Simulation summary

At the r2SCAN level, an O atom (bonded to 1 In and 2 Ga; 3.13 Å from the defect) at an O vacancy (charge 0; the missing O was bonded to 3 In and 1 Zn; nearest metals In at 1.3 Å, In at 2.1 Å, Zn at 2.2 Å, In at 2.9 Å and Ga at 3.0 Å) in amorphous InGaZnO4 (remark: such values missed their lab check; a learned potential made the glass) shows a quadrupole coupling C_Q of ¹⁷O of 5.63 MHz and a field-gradient asymmetry η of 0.51.